Computed values

1. VSnS<sub>3</sub>Te (P3m1), neutral point defect S<sub>Sn</sub>, 24-atom cell, μ<sub>i</sub> = μ<sub>i</sub>(pure element): rVV10 E<sub>f</sub> 2.5 eV
2. HfV2B6 (P-31m): DFT (r2SCAN) a-axis length 5.266 Å, unit-cell parameter c 3.202 Å
3. rutile-type SiO<sub>2</sub>, (100) face, 4.2 Å thin film: MACE-MPA-0 (machine-learned potential) E<sub>surf</sub> 1.0 J m-2; vs expt.: SiO2 (amorphous): mean surface energy 0.259 J/m² (296 K, heat of solution)
4. Ba<sub>5</sub>InAl<sub>5</sub> (P-6m2), neutral point defect V<sub>Ba</sub> (5-fold site), 33-atom cell, μ<sub>i</sub> = μ<sub>i</sub>(pure element): DFT (LDA) (remark: doubtful: it includes the strain energy of another functional's geometry) E<sub>f</sub> 2.4 eV
5. CsYZnSe3 (Cmcm), Bi substituting for Se (4-fold site), 1 in 18: DFT (r2SCAN) computed largest spacing between adjacent energy levels near the Fermi level 2.092 eV, computed energy of the lowest unoccupied state relative to the highest occupied state 0.000 eV; vs expt.: undoped CsYZnSe3 (orthorhombic, Cmcm): band gap 2.41 eV (single crystal, (010) face)
6. TiAgAl<sub>2</sub> (I-4m2): DFT (r2SCAN) a-axis length 3.903 Å, unit-cell parameter c 8.504 Å
7. Ba<sub>6</sub>As<sub>4</sub>BiSb (P31m): DFT-PBEsol ΔH<sub>f</sub> -1.0 eV/atom
8. Mo<sub>3</sub>SnS<sub>5</sub>Se<sub>3</sub> (P3m1), neutral point defect Se<sub>Mo</sub> (next to 6 S), supercell of 36 atoms: HSE12s computed energy of the lowest unoccupied state relative to the highest occupied state 0.000 eV, cell spin magnetic moment 0.001 μB, largest on-site spin moment 0.021 μB
9. ScIn3Al4N8 (P3m1), Ga substituting for In (site 3 of 3), 1 in 9: MACE-MPA-0 (machine-learned potential) substitutional energy -1.5 eV
10. Ga<sub>2</sub>AsBi (I-42d), (110) face, 10.6 Å thin film: HSE12s+SOC computed direct band gap 0.778 eV
11. BaSr<sub>3</sub>Zn<sub>2</sub> (C2/m), neutral point defect H<sub>i</sub>, supercell of 36 atoms: r²SCAN+SOC DOS near E<sub>F</sub> (about ±0.4 eV) 1.091 states/eV per atom
12. InAl<sub>8</sub> (I4/mmm), (001) face, 8.0 Å thin film: TASK (remark: doubtful) DOS near E<sub>F</sub> (about ±0.2 eV) 0.405 states/eV per atom
13. SnSi7Ge8 (P-42m), neutral Si vacancy (site 4 of 4), 32-atom cell, from the pure elements: DFT (r2SCAN) E<sub>f</sub> 2.8 eV
14. Zr3VIn2C2 (P3m1), (11-20) surface, 6.5 Å film: MACE-MPA-0 (machine-learned potential) E<sub>surf</sub> 1.8 J m-2
15. CaY<sub>2</sub>ZrP<sub>4</sub> (P2/m), neutral point defect V<sub>Y</sub> (site 1 of 2), 32-atom cell, μ<sub>i</sub> = μ<sub>i</sub>(pure element): MS-PBEl (remark: doubtful: it includes the strain energy of another functional's geometry) E<sub>f</sub> 6.5 eV
16. Ag2SiTe3 (Imm2), (010) surface, 6.5 Å film: PET-OMat-S (machine-learned potential) E<sub>surf</sub> 0.1 J m-2